{"compound": "MnCo2Pt9", "space_group": "No. 123", "method": "PET-OMat-S (machine-learned potential)", "remark": "without LO-TO splitting", "highest zone-center phonon frequency [cm-1]": 196}
{"compound": "TiRu6Ge6", "space_group": "P6/mmm", "method": "PET-OMat-S (machine-learned potential)", "remark": "without LO-TO splitting", "highest zone-center phonon frequency [cm-1]": 340}
{"compound": "Fe3Pd4", "space_group": "No. 146", "method": "EAM (force field)", "remark": "without LO-TO splitting", "highest zone-center phonon frequency [cm-1]": 222}
{"compound": "InGa6Sb7", "space_group": "No. 160", "method": "MACE-MPA-0 (machine-learned potential)", "remark": "without LO-TO splitting", "highest zone-center phonon frequency [cm-1]": 198}